DFT results

r2SCAN predicts that CsVSe3(110) surface (No. 20) (6.5 Å film) has a specific surface energy of 0.15 J m⁻².

HSE06 gives Nb_Ta (site 2 of 2) in SrTa2V2O11 (No. 8) (1 in 4) a theoretical max. energy gap near E_F of 4.043 eV and a theoretical electronic gap between occupied and empty levels of 4.043 eV.

WC predicts that La2Pd2O5(101) surface (No. 84) (8.5 Å film) (remark: doubtful: it includes the strain energy of another functional's geometry) has a specific surface energy of 1.38 J m⁻².

PBEsol gives ScAgF4 (P21/c) a bulk elastic modulus of 31 GPa.

PBEsol predicts that Se_Ge in 2H-Ge (1 in 48) has a unit cell dimension a of 4.016 Å, a lattice parameter c of 6.603 Å, a mean distance between the dopant and its 4 nearest neighbours of 2.620 Å and a volumetric strain based on volume per atom of 0.767 %.

r2SCAN predicts that As substituting for S (site 2 of 2) in Pb4S3Te (Cmmm) (1 in 12) (remark: doubtful) has a net magnetic moment of the simulation cell (spin only) of 0.273 Bohr magnetons and a maximum local spin moment of 0.046 Bohr magnetons.

r2SCAN gives V_Na⁰ (13-fold site) in Na5GaGe2 (No. 11) (32-atom cell, from the pure elements) a defect formation energy of 1.07 eV.

PBEsol predicts that Pu2O2ICl (P4mm) has a maximum local spin moment of 4.332 Bohr magnetons.